Ca4PbGeO8 [Cmmm] | HSE (remark: doubtful: the cell and its end members may not have kept one structure) | mixing energy relative to Ca2GeO4 and Ca2PbO4 in the I4/mmm structure 13.88 meV atom⁻¹